DFT results

Ni₃Y₂Ge₄ (Cmce) was studied in GGA-PBE, where its enthalpy of formation equals -0.63 eV/atom.

Within PET-OMAD-S (machine-learned potential), Sr₂RbAsI₂ (P6̄m2) is found to have an elastic stiffness coefficient c44 of 15.56 GPa.